Simulation summary

compound, symmetry, theory, average QTAIM charge of Ti [e], average QTAIM charge of V [e], average QTAIM charge of Mn [e]
Ti3VMn2, "P4/mmm, tetragonal", r²SCAN, 0.93, -0.62, -1.09